| crystal | case | functional | remark | result |
|---|---|---|---|---|
| In at the Σ19 (116)[1-10] symmetric tilt grain boundary in bcc Mo | one solute atom per 0.61 nm² | RPBE | the same calculation in r2SCAN missed its lab check | ΔE$_{seg}$ for the most stable segregation site, bulk Mo substitutional reference (negative = attractive) -1.32 eV |
| magnesium at the coincidence-lattice interface between Mo(110) and bcc Ta(110) | substituting on the most compressed Mo site, one solute atom per 0.63 nm², matched at 9:8 surface cells, rotated by 19.5°, Ta strained by 1.1% and 1.1% | r2SCAN | not checked against measurements; an idealized interface, with no sites tried inside the Ta; an atom of the conductor has entered the other material | impurity segregation energy with respect to the substitutional position in bulk Mo (negative = attractive) 0.20 eV |
| interfacial Zr at coincident Mo(110)/Ru(0001) | one solute atom per 1.05 nm², matched at 15:16 surface cells, rotated by 24.7°, Ru strained by 3% and 0.9% | r2SCAN | not checked against measurements; an idealized interface, with no sites tried inside the Ru | ΔE$_{seg}$ for the most stable segregation site, bulk Mo substitutional reference (negative = attractive) -0.46 eV |
| Co segregated to the coincidence interface between Mo(110) and TiN(001) | one solute atom per 0.84 nm², matched at 12:10 surface cells, rotated by 26.2°, TiN strained by -1.9% and -4.1% | r2SCAN | not checked against measurements; an idealized interface, with no sites tried inside the TiN | ΔE$_{seg}$ for the most stable segregation site, bulk Mo substitutional reference (negative = attractive) -1.24 eV |
| S at the coincidence interface of Mo(110) with two sheets of graphene | one solute atom per 1.12 nm², matched at 16:22 surface cells, rotated by 6.2°, graphene strained by -0.1% and -2.6% | rev-vdW-DF2 | not checked against measurements; an idealized interface, with no sites tried inside the graphene | ΔE$_{seg}$ for the most stable segregation site, bulk Mo substitutional reference (negative = attractive) -2.35 eV |